Relaxed structures from a DFT study of N at the coincidence interface of Cu(001) with TiN(001)

They can include metastable forms and reference structures, such as a clean host or a free molecule. Learned potentials proposed many of the starting structures, and made any amorphous part.

A periodic cell (Cu105N37Ti36), relaxed in r2SCAN with the first 31 atoms held:
178
Lattice="-7.5849 5.0566 0 -5.0566 -7.5849 0 3.7924 -2.5283 23.6599" pbc="T T T"
Ti -2.956 -7.203 19.231
Ti -5.434 -5.484 19.231
N -3.381 -5.057 19.236
Ti -1.305 -4.626 19.229
Ti -8.009 -3.838 19.235
Ti -3.754 -2.96 19.229
N -1.678 -2.529 19.236
Ti 0.374 -2.102 19.231
N 2.525 -1.682 19.234
Ti -2.104 -0.383 19.231
N -0.001 -0.001 19.191
Ti -4.635 1.309 19.235
N -2.529 1.681 19.234
N -0.866 -6.723 19.313
N 0.861 -4.191 19.315
N -5.921 -3.395 19.315
Ti -6.322 -1.265 19.269
N -4.193 -0.863 19.313
Cu -1.182 -6.408 21.412
Cu 1.172 -3.877 21.412
Cu -6.232 -3.709 21.412
Cu -3.877 -1.178 21.412
Cu -6.346 -6.317 21.674
Cu -3.788 -6.297 21.678
Cu -1.272 -1.289 21.678
Cu 1.286 -1.269 21.674
Cu -1.25 -8.886 21.751
Cu -3.756 -3.778 21.751
Cu -1.303 -3.808 21.751
Cu -3.809 1.3 21.751
Cu -6.322 -1.265 21.855
Cu -5.134 -6.279 1.532
Cu -10.182 -3.752 1.534
Cu -5.117 -3.755 1.547
Cu -7.659 -3.74 1.526
Cu -2.595 -3.746 1.544
Cu -7.653 -1.226 1.541
Cu -5.126 -1.2 1.533
Cu -2.607 -1.226 1.544
Cu -7.658 1.322 1.55
Cu -5.121 1.311 1.533
Cu -2.594 1.318 1.525
Cu -7.64 3.844 1.538
Cu -10.169 -1.21 1.552
Cu -8.942 -4.99 3.322
Cu -6.423 -4.985 3.309
Cu -3.896 -4.988 3.329
Cu -11.474 -2.45 3.319
Cu -8.952 -2.468 3.322
Cu -6.415 -2.459 3.308
Cu -3.899 -2.457 3.322
Cu -1.365 -2.454 3.327
Cu -8.946 0.074 3.335
Cu -6.42 0.073 3.323
Cu -3.887 0.079 3.317
Cu -1.371 0.07 3.307
Cu -6.412 2.596 3.323
Cu -5.211 -6.228 5.097
Cu -10.239 -3.703 5.096
Cu -7.693 -3.704 5.095
Cu -5.21 -3.699 5.102
Cu -2.676 -3.685 5.112
Cu -10.252 -1.17 5.104
Cu -7.706 -1.195 5.086
Cu -5.19 -1.179 5.092
Cu -2.662 -1.16 5.093
Cu -0.136 -1.151 5.08
Cu -5.168 1.35 5.11
Cu -7.709 1.364 5.097
Cu -2.633 1.363 5.111
Cu -8.977 0.11 6.834
Cu -6.49 2.659 6.849
Cu -3.988 -7.486 6.865
Cu -4.013 -4.95 6.86
Cu -8.953 -4.931 6.862
Cu -8.996 -2.418 6.856
Cu -4.024 -2.397 6.896
Cu -1.43 -2.343 6.857
Cu -6.471 0.073 6.857
Cu -3.89 0.095 6.867
Cu -6.49 -4.935 6.974
Cu -6.498 -2.435 6.951
Cu -1.432 0.146 6.958
Cu -2.749 -3.666 8.449
Cu -5.135 1.386 8.444
Cu -2.664 -6.209 8.531
Cu -10.398 -3.65 8.644
Cu -7.783 1.437 8.563
Cu -5.186 -6.205 8.687
Cu -7.893 -3.623 8.68
Cu -5.265 -1.119 8.705
Cu -2.753 -1.108 8.721
Cu -7.755 -1.053 8.759
Cu -0.245 -1.136 8.793
Cu -5.337 -3.711 8.894
Cu -2.579 1.514 9.059
Cu -3.446 -4.901 10.322
Cu -1.657 -2.695 10.26
Cu -6.391 0.679 10.29
Cu -4.017 -7.36 10.438
Cu -9.167 -2.275 10.387
Cu -4.06 0.131 10.435
Cu -4.632 2.567 10.433
Cu -4.019 -2.374 10.588
N -5.717 -3.473 10.881
Cu -6.568 -1.603 10.904
Cu -1.647 -0.325 10.88
Cu -5.692 -5.597 11.016
Cu -1.066 -4.95 10.961
Cu -7.658 -4.026 11.047
Cu 0.543 -2.11 11.02
Ti -5.772 -3.397 12.792
Ti -4.983 -7.609 13.001
N -2.895 -7.207 13.002
N -5.421 -5.521 13.035
Ti -3.29 -5.142 13.001
N -1.21 -4.692 12.977
Ti -10.061 -4.213 12.974
N -7.945 -3.837 13.038
N -3.73 -2.977 13.006
Ti -1.678 -2.562 12.953
N 0.478 -2.148 13.005
Ti -8.389 -1.745 13.049
N -6.265 -1.321 13.011
Ti -4.171 -0.866 13.033
N -2.048 -0.454 12.957
Ti -6.655 0.794 12.973
N -4.576 1.215 13.01
Ti -2.553 1.601 13.03
N -3.326 -5.089 15.034
N -1.652 -2.56 15.014
N 0.035 -0.029 15.029
N -6.707 0.806 15.04
N -2.495 1.65 15.041
N -5.019 3.34 15.032
Ti -2.915 -7.207 15.099
Ti -5.444 -5.465 15.082
Ti -1.217 -4.646 15.073
Ti -7.929 -3.829 15.092
N -5.856 -3.399 15.081
Ti -3.775 -2.989 15.1
Ti 0.457 -2.149 15.065
N -8.388 -1.716 15.069
Ti -6.278 -1.323 15.111
N -4.178 -0.871 15.061
Ti -2.06 -0.462 15.075
Ti -4.624 1.249 15.096
N -2.932 -7.179 17.204
Ti -0.822 -6.758 17.176
N -5.46 -5.492 17.193
Ti -3.351 -5.074 17.152
N -1.244 -4.649 17.196
Ti 0.864 -4.23 17.185
N -7.986 -3.804 17.207
Ti -5.874 -3.375 17.216
N -3.777 -2.963 17.205
Ti -1.677 -2.536 17.157
N 0.431 -2.123 17.185
Ti 2.537 -1.699 17.162
N -6.306 -1.279 17.232
Ti -4.203 -0.859 17.173
N -2.093 -0.432 17.192
Ti 0.019 -0.017 17.156
N -4.624 1.249 17.211
Ti -2.516 1.669 17.151
Cu -0.035 -7.582 23.427
Cu -2.545 -7.539 23.386
Cu -2.544 -5.059 23.436
Cu -7.582 -5.012 23.43
Cu -5.116 -5.019 23.384
Cu -0.059 -5.042 23.421
Cu -5.065 -2.507 23.428
Cu -2.589 -2.468 23.422
Cu -0.012 -2.517 23.393
Cu 2.461 -2.53 23.423
Cu -2.577 -0.002 23.392
Cu -0.036 0.025 23.415
Cu -5.097 0.052 23.424

A periodic cell (Cu105N36Ti36), relaxed in r2SCAN with the first 31 atoms held:
177
Lattice="-7.5849 5.0566 0 -5.0566 -7.5849 0 3.7924 -2.5283 23.6599" pbc="T T T"
Ti -2.956 -7.203 19.231
Ti -5.434 -5.484 19.231
N -3.381 -5.057 19.236
Ti -1.305 -4.626 19.229
Ti -8.009 -3.838 19.235
Ti -3.754 -2.96 19.229
N -1.678 -2.529 19.236
Ti 0.374 -2.102 19.231
N 2.525 -1.682 19.234
Ti -2.104 -0.383 19.231
N -0.001 -0.001 19.191
Ti -4.635 1.309 19.235
N -2.529 1.681 19.234
N -0.866 -6.723 19.313
N 0.861 -4.191 19.315
N -5.921 -3.395 19.315
Ti -6.322 -1.265 19.269
N -4.193 -0.863 19.313
Cu -1.182 -6.408 21.412
Cu 1.172 -3.877 21.412
Cu -6.232 -3.709 21.412
Cu -3.877 -1.178 21.412
Cu -6.346 -6.317 21.674
Cu -3.788 -6.297 21.678
Cu -1.272 -1.289 21.678
Cu 1.286 -1.269 21.674
Cu -1.25 -8.886 21.751
Cu -3.756 -3.778 21.751
Cu -1.303 -3.808 21.751
Cu -3.809 1.3 21.751
Cu -6.322 -1.265 21.855
Cu -5.118 -6.292 1.549
Cu -7.644 -3.754 1.542
Cu -2.579 1.306 1.543
Cu -10.167 -3.765 1.551
Cu -5.103 -3.768 1.563
Cu -2.579 -3.759 1.562
Cu -10.154 -1.222 1.569
Cu -7.638 -1.238 1.557
Cu -5.11 -1.214 1.551
Cu -2.591 -1.239 1.563
Cu -7.642 1.31 1.568
Cu -5.106 1.298 1.55
Cu -7.625 3.831 1.556
Cu -8.921 -5.007 3.349
Cu -6.402 -5.003 3.334
Cu -11.45 -2.47 3.346
Cu -8.929 -2.487 3.348
Cu -6.395 -2.478 3.333
Cu -3.876 -2.477 3.348
Cu -6.399 0.054 3.349
Cu -3.866 0.063 3.344
Cu -1.347 0.052 3.333
Cu -3.875 -5.008 3.357
Cu -1.339 -2.472 3.356
Cu -8.922 0.055 3.36
Cu -6.389 2.577 3.351
Cu -5.183 -6.254 5.131
Cu -10.211 -3.729 5.134
Cu -7.667 -3.727 5.132
Cu -5.186 -3.724 5.137
Cu -2.642 -3.711 5.142
Cu -10.217 -1.198 5.137
Cu -7.678 -1.218 5.127
Cu -5.165 -1.202 5.121
Cu -2.631 -1.18 5.123
Cu -0.104 -1.175 5.12
Cu -7.675 1.337 5.139
Cu -5.142 1.325 5.149
Cu -2.607 1.344 5.145
Cu -3.946 -7.512 6.917
Cu -8.919 -4.959 6.912
Cu -3.97 -4.981 6.881
Cu -8.961 -2.457 6.905
Cu -3.992 -2.428 6.912
Cu -1.401 -2.371 6.895
Cu -6.426 0.029 6.916
Cu -8.941 0.084 6.883
Cu -3.861 0.06 6.903
Cu -6.454 2.627 6.899
Cu -6.451 -4.95 7.025
Cu -6.462 -2.472 6.998
Cu -1.399 0.135 6.993
Cu -2.75 -3.682 8.49
Cu -5.084 1.335 8.495
Cu -2.611 -6.235 8.574
Cu -7.745 1.404 8.609
Cu -5.137 -6.186 8.727
Cu -10.371 -3.706 8.724
Cu -7.851 -3.659 8.742
Cu -2.72 -1.144 8.739
Cu -5.213 -1.245 8.783
Cu -7.695 -1.097 8.824
Cu -0.218 -1.136 8.814
Cu -5.416 -3.726 9.145
Cu -2.512 1.488 9.154
Cu -3.474 -4.916 10.328
Cu -1.611 -2.69 10.268
Cu -6.348 0.624 10.325
Cu -9.122 -2.312 10.419
Cu -4.029 0.025 10.442
Cu -3.978 -7.365 10.475
Cu -4.504 2.496 10.488
Cu -3.969 -2.518 10.811
Cu -1.063 -4.961 10.941
Cu -1.61 -0.327 10.893
Cu -5.673 -5.57 11.043
Cu 0.617 -2.133 10.993
Cu -6.417 -1.68 10.962
Cu -7.514 -3.96 11.082
N -3.757 -2.959 12.93
Ti -1.672 -2.546 12.947
Ti -4.981 -7.607 13.006
N -2.902 -7.2 12.997
N -5.429 -5.501 13.011
Ti -3.305 -5.128 12.95
N -1.216 -4.68 12.96
Ti -10.063 -4.203 12.987
N -7.954 -3.832 13.022
Ti -5.789 -3.4 13.03
N 0.476 -2.138 12.988
Ti -8.384 -1.736 13.017
N -6.283 -1.31 12.997
Ti -4.201 -0.85 13
N -2.047 -0.444 12.953
Ti -6.669 0.809 12.978
N -4.586 1.229 13.009
Ti -2.558 1.617 12.991
N -3.332 -5.078 15.018
N -1.655 -2.551 15.009
N 0.031 -0.025 15.03
N -6.714 0.819 15.043
N -2.499 1.658 15.031
N -5.027 3.348 15.037
Ti -2.91 -7.181 15.093
Ti -5.443 -5.498 15.063
Ti -1.232 -4.651 15.062
Ti -7.964 -3.83 15.073
N -5.861 -3.393 15.061
Ti -3.747 -2.974 15.074
Ti 0.447 -2.141 15.059
N -8.391 -1.709 15.059
Ti -6.292 -1.284 15.094
N -4.185 -0.866 15.051
Ti -2.079 -0.444 15.061
Ti -4.616 1.247 15.091
N -2.934 -7.175 17.198
Ti -0.828 -6.75 17.185
N -5.462 -5.488 17.185
Ti -3.349 -5.071 17.158
N -1.247 -4.644 17.187
Ti 0.859 -4.227 17.187
N -7.987 -3.801 17.2
Ti -5.877 -3.376 17.182
N -3.779 -2.959 17.19
Ti -1.683 -2.536 17.153
N 0.428 -2.119 17.181
Ti 2.537 -1.694 17.16
N -6.308 -1.274 17.223
Ti -4.205 -0.855 17.181
N -2.095 -0.43 17.183
Ti 0.015 -0.01 17.156
N -4.626 1.253 17.207
Ti -2.52 1.669 17.159
Cu -0.026 -7.59 23.436
Cu -2.538 -7.545 23.395
Cu -2.537 -5.065 23.444
Cu -7.576 -5.019 23.438
Cu -5.108 -5.025 23.394
Cu -0.051 -5.048 23.431
Cu -5.057 -2.511 23.436
Cu -2.579 -2.476 23.434
Cu -0.003 -2.524 23.401
Cu 2.469 -2.536 23.433
Cu -5.088 0.045 23.435
Cu -2.569 -0.007 23.399
Cu -0.029 0.018 23.423

A periodic cell (Cu104N37Ti36), relaxed in r2SCAN with the first 31 atoms held:
177
Lattice="-7.5849 5.0566 0 -5.0566 -7.5849 0 3.7924 -2.5283 23.6599" pbc="T T T"
Ti -2.956 -7.203 19.231
Ti -5.434 -5.484 19.231
N -3.381 -5.057 19.236
Ti -1.305 -4.626 19.229
Ti -8.009 -3.838 19.235
Ti -3.754 -2.96 19.229
N -1.678 -2.529 19.236
Ti 0.374 -2.102 19.231
N 2.525 -1.682 19.234
Ti -2.104 -0.383 19.231
N -0.001 -0.001 19.191
Ti -4.635 1.309 19.235
N -2.529 1.681 19.234
N -0.866 -6.723 19.313
N 0.861 -4.191 19.315
N -5.921 -3.395 19.315
Ti -6.322 -1.265 19.269
N -4.193 -0.863 19.313
Cu -1.182 -6.408 21.412
Cu 1.172 -3.877 21.412
Cu -6.232 -3.709 21.412
Cu -3.877 -1.178 21.412
Cu -6.346 -6.317 21.674
Cu -3.788 -6.297 21.678
Cu -1.272 -1.289 21.678
Cu 1.286 -1.269 21.674
Cu -1.25 -8.886 21.751
Cu -3.756 -3.778 21.751
Cu -1.303 -3.808 21.751
Cu -3.809 1.3 21.751
Cu -6.322 -1.265 21.855
Cu -2.494 1.236 1.548
Cu -5.037 -6.361 1.559
Cu -10.084 -3.833 1.556
Cu -7.554 -3.823 1.554
Cu -5.019 -3.838 1.572
Cu -2.495 -3.83 1.571
Cu -10.068 -1.294 1.58
Cu -7.547 -1.313 1.569
Cu -5.024 -1.289 1.566
Cu -2.507 -1.307 1.569
Cu -7.554 1.236 1.58
Cu -5.017 1.225 1.553
Cu -7.542 3.761 1.561
Cu -3.735 2.47 3.349
Cu -6.281 -5.112 3.354
Cu -3.752 -5.115 3.365
Cu -11.333 -2.574 3.356
Cu -8.802 -2.594 3.362
Cu -6.266 -2.585 3.364
Cu -3.746 -2.577 3.361
Cu -1.215 -2.57 3.361
Cu -8.79 -0.054 3.367
Cu -6.259 -0.055 3.368
Cu -1.229 -0.051 3.351
Cu -3.733 -0.043 3.359
Cu -6.259 2.474 3.353
Cu -10.047 -3.883 5.138
Cu -5.002 -3.867 5.147
Cu -2.466 -3.847 5.132
Cu -10.062 -1.336 5.142
Cu -7.51 -1.348 5.141
Cu 0.057 -1.321 5.132
Cu -7.493 1.215 5.133
Cu -5.041 -6.392 5.152
Cu -7.52 -3.896 5.156
Cu -4.956 -1.327 5.163
Cu -2.458 -1.316 5.169
Cu -4.951 1.202 5.162
Cu -2.466 1.192 5.191
Cu -3.753 -7.685 6.875
Cu -3.783 -5.15 6.912
Cu -8.783 -2.668 6.901
Cu -6.221 -2.634 6.91
Cu -1.136 -2.585 6.927
Cu -8.766 -0.062 6.859
Cu -6.199 -0.053 6.888
Cu -6.278 -5.158 7.027
Cu -3.68 -2.631 6.955
Cu -1.215 -0.081 7.043
Cu -3.708 2.434 7.042
Cu -6.194 2.467 6.957
Cu -3.647 -0.084 7.057
Cu -2.494 -6.507 8.515
Cu -7.479 -1.258 8.549
Cu -2.394 -3.971 8.624
Cu -7.491 -3.771 8.732
Cu -4.969 -1.432 8.681
Cu 0.259 -1.309 8.717
Cu -5.01 1.129 8.731
Cu -7.496 1.241 8.729
Cu -5.029 -6.446 8.821
Cu -4.943 -3.931 8.815
Cu -2.341 -1.545 8.848
Cu -9.91 -4.021 9.159
Cu -2.496 1.381 9.153
Cu -3.434 -5.262 10.306
Cu -6.237 -2.57 10.42
Cu -8.76 -1.863 10.398
Cu -3.77 -0.334 10.376
Cu -6.366 -0.103 10.444
Cu -1.141 -0.294 10.552
Cu -3.617 -7.624 10.657
Cu -3.768 -2.838 10.832
N -1.711 -2.311 10.794
Cu -5.797 -5.307 10.92
Cu -1.18 -4.432 10.877
Cu 0.49 -2.4 10.909
Cu -4.751 1.719 11.047
Cu -8.074 -4.09 11.059
Ti -1.726 -2.433 12.679
N -2.996 -7.15 12.944
N -5.514 -5.451 12.949
Ti -5.08 -7.538 13.018
Ti -3.376 -5.053 12.977
N -1.286 -4.597 12.958
Ti -10.157 -4.121 13.008
N -8.046 -3.768 13.018
Ti -5.92 -3.338 12.994
N -3.82 -2.919 12.952
N 0.392 -2.089 12.994
Ti -8.396 -1.653 12.976
N -6.344 -1.237 12.998
Ti -4.303 -0.824 13.008
N -2.138 -0.382 12.993
Ti -6.771 0.847 13.039
N -4.668 1.293 13.002
Ti -2.565 1.636 12.992
N -5.077 -7.563 15.027
N -3.389 -5.039 15.016
N -10.142 -4.191 15.031
N -5.912 -3.354 15.04
N -1.709 -2.507 15.04
N -8.445 -1.662 15.036
N -4.242 -0.827 15.05
N -2.549 1.697 15.023
Ti -2.948 -7.134 15.073
Ti -5.505 -5.447 15.059
Ti -1.296 -4.578 15.073
Ti -8.026 -3.781 15.069
Ti -3.771 -2.93 15.07
Ti 0.358 -2.097 15.078
Ti -6.349 -1.261 15.106
Ti -2.133 -0.44 15.086
N -6.765 0.86 15.062
Ti -4.655 1.296 15.074
Ti -5.064 -7.575 17.145
Ti -3.375 -5.052 17.138
Ti -2.54 -9.257 17.155
N -2.957 -7.156 17.189
Ti -0.849 -6.734 17.179
N -5.483 -5.467 17.185
N -1.273 -4.625 17.192
Ti 0.831 -4.21 17.169
N -8.012 -3.783 17.196
Ti -5.911 -3.361 17.175
N -3.803 -2.942 17.19
Ti -1.703 -2.511 17.181
N 0.407 -2.1 17.188
N -6.332 -1.257 17.235
Ti -4.229 -0.839 17.169
N -2.12 -0.414 17.195
N -4.649 1.271 17.2
Ti -2.536 1.689 17.154
Cu -2.499 -7.577 23.401
Cu 0.024 -7.632 23.44
Cu -7.537 -5.053 23.441
Cu -5.063 -5.06 23.407
Cu -2.49 -5.105 23.439
Cu -0.012 -5.077 23.438
Cu 0.038 -2.56 23.398
Cu 2.51 -2.569 23.438
Cu -5.016 -2.541 23.44
Cu -2.532 -2.521 23.45
Cu -5.039 0.001 23.441
Cu -2.53 -0.042 23.401
Cu 0.014 -0.016 23.427

A periodic cell (Cu104N37Ti36), relaxed in r2SCAN with the first 31 atoms held:
177
Lattice="-7.5849 5.0566 0 -5.0566 -7.5849 0 3.7924 -2.5283 23.6599" pbc="T T T"
Ti -2.956 -7.203 19.231
Ti -5.434 -5.484 19.231
N -3.381 -5.057 19.236
Ti -1.305 -4.626 19.229
Ti -8.009 -3.838 19.235
Ti -3.754 -2.96 19.229
N -1.678 -2.529 19.236
Ti 0.374 -2.102 19.231
N 2.525 -1.682 19.234
Ti -2.104 -0.383 19.231
N -0.001 -0.001 19.191
Ti -4.635 1.309 19.235
N -2.529 1.681 19.234
N -0.866 -6.723 19.313
N 0.861 -4.191 19.315
N -5.921 -3.395 19.315
Ti -6.322 -1.265 19.269
N -4.193 -0.863 19.313
Cu -1.182 -6.408 21.412
Cu 1.172 -3.877 21.412
Cu -6.232 -3.709 21.412
Cu -3.877 -1.178 21.412
Cu -6.346 -6.317 21.674
Cu -3.788 -6.297 21.678
Cu -1.272 -1.289 21.678
Cu 1.286 -1.269 21.674
Cu -1.25 -8.886 21.751
Cu -3.756 -3.778 21.751
Cu -1.303 -3.808 21.751
Cu -3.809 1.3 21.751
Cu -6.322 -1.265 21.855
Cu -5.088 -6.335 1.538
Cu -10.136 -3.806 1.533
Cu -7.612 -3.795 1.53
Cu -7.603 -1.285 1.544
Cu -5.078 -1.261 1.544
Cu -5.071 1.253 1.531
Cu -2.546 1.259 1.532
Cu -7.596 3.788 1.54
Cu -5.071 -3.811 1.555
Cu -2.549 -3.801 1.551
Cu -10.123 -1.267 1.554
Cu -2.561 -1.28 1.556
Cu -7.613 1.265 1.555
Cu -6.359 -5.067 3.312
Cu -3.825 -5.078 3.336
Cu -8.885 -2.551 3.333
Cu -11.403 -2.539 3.329
Cu -6.349 -2.541 3.329
Cu -3.829 -2.537 3.337
Cu -1.297 -2.533 3.339
Cu -8.875 -0.018 3.334
Cu -6.343 -0.01 3.324
Cu -3.817 -0.001 3.335
Cu -1.299 -0.018 3.325
Cu -6.343 2.517 3.317
Cu -3.823 2.516 3.317
Cu -5.116 -6.332 5.096
Cu -10.15 -3.828 5.123
Cu -7.624 -3.826 5.106
Cu -5.12 -3.818 5.106
Cu -2.574 -3.816 5.098
Cu -10.157 -1.294 5.128
Cu -7.612 -1.283 5.098
Cu -5.093 -1.268 5.117
Cu -2.569 -1.267 5.13
Cu -0.028 -1.281 5.102
Cu -7.605 1.248 5.09
Cu -5.09 1.267 5.114
Cu -2.562 1.271 5.112
Cu -3.861 -7.656 6.883
Cu -3.905 -5.093 6.878
Cu -8.865 -2.586 6.853
Cu -6.372 -2.563 6.895
Cu -3.861 -2.58 6.863
Cu -1.277 -2.561 6.853
Cu -8.873 -0.002 6.855
Cu -6.369 -0.002 6.897
Cu -3.836 0.048 6.887
Cu -1.299 0.038 6.887
Cu -6.347 2.503 6.93
Cu -6.402 -5.074 6.979
Cu -3.834 2.52 6.968
Cu -2.559 -6.409 8.444
Cu -2.578 -1.234 8.47
Cu -2.596 -3.838 8.585
Cu -5.113 -1.355 8.599
Cu -5.125 -6.376 8.739
Cu -7.642 -3.74 8.685
Cu -0.095 -1.314 8.652
Cu -7.655 -1.213 8.672
Cu -5.097 1.216 8.671
Cu -5.083 -3.88 8.824
Cu -7.649 1.276 8.76
Cu -2.626 1.387 9.047
Cu -3.829 -7.738 10.299
Cu -3.407 -5.316 10.297
Cu -1.666 -2.456 10.264
Cu -6.362 -2.489 10.41
Cu -9.011 -2.203 10.372
Cu -3.76 -0.567 10.372
Cu -6.289 -0.036 10.395
Cu -1.295 -0.095 10.533
Cu 0.663 -2.527 10.849
Cu -5.705 -5.258 10.948
Cu -1.102 -4.753 10.925
N -10.046 -3.971 10.909
Cu -7.928 -4.238 11.036
Cu -3.958 -3.009 10.958
Cu -4.544 1.573 11.002
Ti -10.115 -4.136 12.793
Ti -1.674 -2.483 12.945
Ti -5.025 -7.569 13.005
N -2.944 -7.14 13.05
N -5.47 -5.479 12.978
Ti -3.341 -5.082 12.968
N -1.238 -4.645 12.962
N -7.989 -3.787 13.048
Ti -5.902 -3.349 13.011
N -3.787 -2.945 12.974
N 0.448 -2.108 12.98
Ti -8.364 -1.673 13.026
N -6.311 -1.265 13.008
Ti -4.255 -0.85 12.967
N -2.077 -0.414 12.968
Ti -6.721 0.82 13.031
N -4.612 1.274 13.022
Ti -2.498 1.603 13.032
N -5.048 -7.583 15.023
N -7.57 -5.906 15.044
N -3.357 -5.053 15.02
N -1.672 -2.525 15.006
N -4.206 -0.841 15.04
Ti -2.922 -7.181 15.099
Ti -5.456 -5.462 15.072
Ti -1.268 -4.618 15.071
N -10.105 -4.208 15.068
Ti -8.026 -3.809 15.089
N -5.891 -3.371 15.055
Ti -3.778 -2.944 15.068
Ti 0.457 -2.104 15.078
N -8.411 -1.679 15.058
Ti -6.298 -1.268 15.114
Ti -2.112 -0.445 15.078
N -6.734 0.843 15.059
Ti -4.629 1.3 15.088
Ti -5.05 -7.588 17.149
Ti -2.532 -9.264 17.188
N -2.943 -7.163 17.202
Ti -0.833 -6.741 17.18
N -5.471 -5.476 17.19
Ti -3.364 -5.058 17.156
N -1.258 -4.633 17.194
Ti 0.85 -4.215 17.172
N -7.999 -3.792 17.206
Ti -5.891 -3.364 17.182
N -3.789 -2.949 17.189
Ti -1.689 -2.522 17.151
N 0.422 -2.107 17.19
N -6.316 -1.263 17.239
Ti -4.216 -0.846 17.183
N -2.105 -0.42 17.194
N -4.634 1.264 17.203
Ti -2.523 1.68 17.152
Cu -2.524 -7.566 23.391
Cu -0.007 -7.613 23.429
Cu -2.516 -5.091 23.433
Cu -0.038 -5.067 23.428
Cu -7.563 -5.04 23.431
Cu -5.091 -5.045 23.39
Cu 2.482 -2.558 23.425
Cu -5.043 -2.531 23.429
Cu -2.562 -2.501 23.433
Cu 0.012 -2.548 23.393
Cu -5.072 0.021 23.431
Cu -2.556 -0.03 23.39
Cu -0.011 -0.003 23.415
